According to r2SCAN, an O atom (bonded to 2 In and 1 Ga; 2.99 Å from the defect) at an O vacancy (charge +2; the missing O was bonded to 1 In, 1 Ga and 1 Zn; nearest metals In at 1.9 Å, Zn at 2.0 Å, Ga at 2.5 Å, Ga at 3.1 Å and Ga at 3.3 Å) in amorphous InGaZnO4 (cooled at 270 K/ps) (remark: not checked against measurements; a learned potential made the glass; without the cell's charged background, about 0.2 eV higher per unit of positive charge; with the core hole its sign may differ) has an O 1s binding energy shift in the initial-state approximation, relative to the O mean in the pristine film of -0.39 eV and an initial-state oxygen 1s core-electron binding energy minus that of the same atom without the defect of -0.11 eV.
According to rev-vdW-DF2, CH3CH(CH3)OH(a) → CH3CH(CH3)O(a) + H(a) on the Ir(111) facet (remark: not checked against measurements) has a ΔE_rxn (species adsorbed separately) of 0.05 eV.
According to PBEsol, pseudomorphic Re on 1L-WS2 (remark: the same calculation in r2SCAN+rVV10 missed its lab check on wetting) has a wetting energy per atom for monolayer 1 (relative to unstrained bulk metal, negative if wetting is favorable) of 3.74 eV, a per-atom energy of added monolayer 2 with the unstrained bulk metal as zero of -0.29 eV, a per-atom energy of added monolayer 3 with the unstrained bulk metal as zero of 0.93 eV, a surface energy change Δγ at 1 ML, with the film metal referenced to its bulk of 6.99 J/m² and an Eb per atom at 1 ML vs. free atoms (positive = bound) of 5.04 eV.
At the r2SCAN+rVV10 level, W-site Fe paired with a neighbouring Se vacancy in free-standing ML 2H-WSe2 (remark: such values missed their lab check) shows a (0/+) defect level above the top of the valence band of 0.15 eV, a (0/+) defect level below the bottom of the conduction band of 1.55 eV, a (+1/0) charge transition level relative to the vacuum level of -5.19 eV, a (−/0) defect level above the top of the valence band of 1.15 eV, a (−/0) defect level below the bottom of the conduction band of 0.55 eV and a (0/-1) charge transition level relative to the vacuum level of -4.20 eV.
According to HSE06-D3(BJ)//r2SCAN+rVV10, the reaction Hf* + 4 F* → Hf vacancy + HfF4(g) at a top Hf atom (originally bonded to 5 F and 1 O) on am-HfO2 with 6.7 F per nm² of surface (lateral cell area of 1.19 nm²) (remark: not checked against measurements; one patch of a glass that a learned potential made; the surface is metastable, as it has a lower form) has a desorption energy of the volatile etch product of 3.98 eV.
According to B2GP-PLYP-D3(BJ)//ωB97X-D3(BJ), the (CF3)2CFCO + CF3 dissociation channel of the isolated C5F10O molecule (parent molecule: perfluoro(3-methyl-2-butanone)) (remark: not checked against measurements) has a BDE(0 K) of 3.32 eV.
According to PBEsol (partly with r2SCAN force constants) + T-matrix and Boltzmann transport, Zr on Ge's site in zinc-blende GeSi (F-43m) (ordered model, neutral, Zr relaxed off the site, 1e20 defects/cm³) (remark: the same calculation in r2SCAN missed its lab check; from a small supercell, whose images affect the defect strongly; the real, disordered material conducts heat much less well) has a LTC at 300 K with the defect modelled solely by its mass difference ΔM of 99.4 W/(m K) and a κ_lat at 300 K with the defect modeled as a pure force-constant perturbation of 39.7 W/(m K).
At the rev-vdW-DF2 level, Mo(cyclo[CCHCHCHCHCH]) adsorbed on Si-terminated tetragonal MoSi2(112) precovered with 9.7 Si per nm² (simulation cell of 1.24 nm² in the surface plane) (remark: this method missed its lab check on clean surfaces; the surface itself rearranges; the layer rearranges into a lower form than its reference) shows an E_f [reference phases: Mo(s), CH4(g), H2(g)] of 5.45 eV.
At the dielectric-dependent range-separated hybrid r2SCAN level, Au substituting for Mo in free-standing monolayer 2H-MoTe2 shows a favored charge state with the Fermi energy at the gap centre of 0.00 e, a highest stable charge state of 1 e and a lower end of the range of stable charges of -1 e.
According to B3LYP-D4/C-PCM with no outer waters, aqueous [Zr(NO3)(OH)(H2O)5]²⁺ (dodecahedral, singlet, ligand bound by 2 O; ligand, in any protonation state: nitrate) has a r(O–H) for the most positive H of 0.973 Å, a vibrational ZPE of 403.5 kJ/mol and a number of atoms coordinated to Zr of 8.
According to LAK on r2SCAN geometries, an O atom (bonded to 1 In and 2 Ga at 1.85 to 2.28 Å) in In-Ga-Zn oxide (amorphous, 1:2:1 metal atomic ratio) (defect-free quenched configuration #3) (remark: such values missed their lab check; a learned potential made the glass) has a ¹⁷O C_Q of -2.88 MHz.
At the r2SCAN+rVV10 level, the reaction Ru(tmm)(CO)3 → Ru(tmm)(CO)2* + CO (Ru(tmm)(CO)3 = tricarbonyl(trimethylenemethane)ruthenium) at a full inhibitor layer of acetylacetone (enol) (bound by Hacac + OH* → C5H7O2* + H2O; 3.6 per nm²) on amorphous Al2O3 with 7.2 OH per nm² (1.11 nm² cell) (remark: not checked against measurements; a surface atom is drawn up, over an unknown barrier; one patch of a glass that a learned potential made; the slab has a lower form) shows a reaction energy from the separated reactants to the adsorbed products of 1.70 eV and a ΔEr for non-interacting reactants going to non-interacting products of 1.71 eV.
According to r2SCAN, vacancy-assisted diffusion of substitutional nitrogen on oxygen sites in rock-salt magnesium monoxide (path: the lowest for long-range travel, charge +1) (remark: a rival form or path lies close; not checked against measurements) has an activation volume for migration (positive when the barrier increases with pressure) of 3.4 Å^3, a strain derivative of the migration barrier for biaxial strain in the (001) plane (tensile positive), minimum over orientations of -111 meV/%, a rate of change of the diffusion barrier with equibiaxial tensile strain in the (001) plane, highest value over orientations of -18 meV/%, a lower limit over orientations of the slope of hopping barrier versus tensile strain, uniaxial loading along [110] of -188 meV/% and a (∂Em/∂ε)_max over orientations, uniaxial stress along [110], tension positive of 83 meV/%.
According to PBE0-D3(BJ)//ωB97X-D3(BJ), the homogeneous gas-phase protolytic reaction between Zn(CH3)2 and HCl producing Zn(CH3)Cl and CH4 has a heat of reaction ΔH at 298 K of -157.8 kJ/mol.
According to ωB97M-V without VV10//ωB97X-D3(BJ), gaseous GaH2(NMe3) (name: dihydrido(trimethylamine)gallium) (remark: not checked against measurements) has an orientationally averaged static electronic polarizability of 13.6 Å^3.
At the PBEsol ΔSCF on r2SCAN+rVV10 geometries level, a C atom (in C2H5; bonded to 3 H and C, and to W of the surface) of reacted GaEt3 (split into C4H10Ga (on W) and C2H5 (on W)) on bare W(110) surface (adsorption density 0.88 nm⁻²) (remark: not checked against measurements; other products may be lower) shows a ΔEB(C 1s) relative to C bonded to 3 H and C in GaEt3(g), after adding the adsorbate-free surface's work function Φ of -0.14 eV.
According to harmonic transition-state theory on r2SCAN+rVV10//rev-vdW-DF2, CH2OH* → CHOH* + H* on the Si-terminated Mo3Si(110) surface (remark: the same calculation in rev-vdW-DF2 missed its lab check on barriers) has a log10 of the forward rate constant in s⁻¹ at 200 °C of 3.3, a log10 of the forward rate constant in s⁻¹ at 300 °C of 5.0, a log10 of the forward rate constant in s⁻¹ at 400 °C of 6.3 and a log10 of the site-normalized backward rate constant in s⁻¹ at unit coverages, 300 °C of 9.5.
According to r2SCAN, Pt solute atom at the Σ9 (114) symmetric tilt grain boundary about the [1-10] axis in body-centred cubic Mo (Mo-site substitution, d = 1.9 Å from the GB plane, GB area per solute 0.84 nm²) (remark: this method missed its lab check) has an E_seg vs. substitutional solute in bulk Mo (E_seg < 0: segregation favored) of -0.81 eV.
At the r2SCAN+rVV10 level, a nonpolar o-phase (Pbcn) ZrO2 (001) film with 5 layers of metal ions and vacuum on both sides (bare slab, Miller indices for a 5.0 × 5.6 × 5.2 Å cell) (remark: not checked against measurements; the Pbcn crystal isn't quite a minimum) shows an average bond length in cation layer 1 from the surface with the higher vacuum level of 2.082 Å, an average bond length in cation layer 2 from the surface with the higher vacuum level of 2.132 Å, an average bond length in cation layer 3 from the surface with the higher vacuum level of 2.129 Å, an average bond length in cation layer 4 from the surface with the higher vacuum level of 2.099 Å and an average bond length in cation layer 5 from the surface with the higher vacuum level of 2.032 Å.
At the DD-PBE0 on r2SCAN+rVV10 geometries level, rutile TiO2 with 1 Mg for Ti and 1 O vacancy in 8 formula units (lowest arrangement found, (001) film at -2% biaxial strain, space group Cm) (remark: not checked against measurements) shows a computed Eg of 3.62 eV.
At the PBE0-D3(BJ)//ωB97X-D3(BJ) level, the gas-phase dissociative electron attachment e⁻ + YMe3 → YMe2⁻ + CH3 (remark: not checked against measurements) shows a thermodynamic threshold energy at 0 K of 1.88 eV.
According to BEEF-vdW on rev-vdW-DF2 geometries, an ordered monolayer of the amine C6H7N (R-NH2 → RNH2*, R = phenyl) on adsorbate-free Cu2O(111) (remark: this kind of calculation missed its lab check; a non-stoichiometric surface may be more stable; at one density or more, not every molecule is bonded to the surface; at one density or more, includes a rearrangement of the surface) has a packing density with the lower energy per molecule (3.23 vs. 4.84) of 3.23 molecules/nm².
At the HSE06 on r2SCAN geometries level, an O atom (bonded to 3 In and 1 Zn; 2.89 Å from the defect) at an O vacancy (charge 0; the missing O was bonded to 4 In; nearest metals In at 1.6 Å, In at 2.0 Å, In at 2.2 Å, In at 2.6 Å and Ga at 3.7 Å) in amorphous In-Ga-Zn oxide (In:Ga:Zn = 4:1:1) (remark: such values missed their lab check; a learned potential made the glass; it may ionize in a larger cell) shows a ¹⁷O C_Q of 1.55 MHz.
According to r2SCAN + spin-orbit coupling, Li8Pb3 (R-3m) (cell and coordinates from the r²SCAN meta-GGA) has a (ρ₀λ)_a, constant mean free path of 20.2 ×10⁻¹⁶ Ω m², a ρ₀λ product along c (constant mean free path approximation) of 50.5 ×10⁻¹⁶ Ω m² and a ρ0λ from the directionally averaged conductivity in the constant-mean-free-path approximation of 25.2 ×10⁻¹⁶ Ω m².
According to r2SCAN+rVV10, the reaction SiH2(g) + H* → SiH3* (insertion in a surface bond) at a surface Si atom on H-saturated 4H-SiC(11-20) (1.07 nm² slab cell) (remark: not checked against measurements; a structure isn't fully relaxed) has an ETS relative to separated reactants of -1.02 eV.
At the ωB97M-V//r2SCAN+rVV10 level, the reaction GaCl3(g) + NH2* → NH(GaCl2)* + HCl(g) (exchange with a surface group; the two bonds swap partners) at a surface Ga atom on otherwise H-terminated GaN(0001) (75% H coverage of the top-layer atoms, H bonded to a neighbouring Ga, lateral cell area 1.05 nm²) (remark: not checked against measurements; the surface rearranged as it relaxed) shows a surface reaction barrier from the adsorbed reactant, E_act of 1.98 eV, an ETS relative to separated reactants of -0.56 eV, an Ea,rev (from adsorbed products) of 0.11 eV and an effective energy barrier including the desorption step (largest climb from any state to any later state) of 2.13 eV.
According to transition-state theory on rev-vdW-DF2//r2SCAN+rVV10, tetrakis(dimethylamido)titanium adsorbed on a full inhibitor layer of acetic acid (bound by AcOH + OH* → C2H3O2* + H2O; 3.4 per nm²), less one molecule per cell, on amorphous SiO2 with 4.1 OH/nm² (supercell area 1.45 nm², p_gas = 10 Pa) (remark: not checked against measurements; one patch of a glass that a learned potential made; the slab has a lower form; with estimated vibrations) has a common logarithm of the fraction of sites occupied by the intact molecule at equilibrium at 250 °C, disregarding reactions of -9.0.
According to harmonic transition-state theory on RPBE//rev-vdW-DF2, CH2C(CH2)OH(a) → CH2C(CH)OH(a) + H(a) on the Ni(111) facet has a log10 of the forward rate constant in s⁻¹ at 200 °C of 8.2, a log10 of the forward rate constant in s⁻¹ at 300 °C of 9.0, a log10 of the forward rate constant in s⁻¹ at 400 °C of 9.7 and a log10 of the site-normalized backward rate constant in s⁻¹ at unit coverages, 300 °C of 7.9.
According to PBE0-D3(BJ) on r2SCAN+rVV10 geometries, one He atom in amorphous hydrogenated silicon carbonitride (a-SiCN:H) containing 21 at.% hydrogen (Si46N32C26H28 model) (one cell's bottleneck, 8 Si/4 C/4 N ring, center 1.65 Å from nearest pristine-glass atom, min. contact 1.86 Å (He–H)) (remark: not checked against measurements; the glass is a bond-switching model) has a permeation activation energy EP (maximum along the most favorable pathway through the glass, measured from the free gas) of 0.42 eV and a diffusion energy barrier ΔE_diff (top of the easiest pathway through the glass, with the lowest-energy site as zero) of 0.47 eV.
At the r2SCAN+rVV10//rev-vdW-DF2 level, the AlH(acac) surface species on the (111) facet of Cu (acac: acetylacetonate) (remark: the same calculation in rev-vdW-DF2 missed its lab check) shows a formation energy relative to Al(s), CH4(g), H2O(g) and H2(g) of 3.09 eV.
According to rev-vdW-DF2, CH adsorbed on Rh(111) precovered with 3.0 CHC per nm² (1.01 nm² cell) (remark: this method missed its lab check on clean surfaces) has a formation energy ΔEf with respect to gaseous CH4 and H2 of 0.76 eV and an adsorption energy difference from the bare surface (positive if weaker) of 0.17 eV.
According to HSE06, interstitial Ru in 2H-MoS2 (P63/mmc) (remark: a lower state may be missing; a charge may not be stable; a further charge may be stable; this method missed its lab check) has a lowest stable net charge of -2 e.